Simulation summary

1. oxygen interstitial defect in amorphous In-Ga-Zn oxide of metal composition In:Ga:Zn = 2:3:1, site hosting a peroxide anion at net defect charge 0, cation–O distances 1.94 Å (Ga) and 2.12 Å (In) for one atom, 2.00 Å (Ga) and 2.61 Å (In) for the other: HSE06 (relaxed in HSE06) (remark: a learned potential made the glass; not checked against measurements, and a related check on crystals missed; the RPA puts such levels lower in energy; one site in one model; includes a lasting rearrangement of the glass) E_c − ε(0/2-) 1.50 eV